Simulation summary

| formula | symmetry | method | result |
|---|---|---|---|
| NbCr2P2 | P-3 | r2SCAN | maximum local magnetic moment 2.59 Bohr magnetons; magnetization 0.00 T; absolute value of the spin polarization at EF 0.00 % |
| Hf2FeAl3 | P63/mmc | r2SCAN | maximum local magnetic moment 2.42 Bohr magnetons; magnetization 0.00 T; absolute value of the spin polarization at EF 0.00 %; FM stabilisation energy against the most favourable competing order -111 meV per magnetic atom |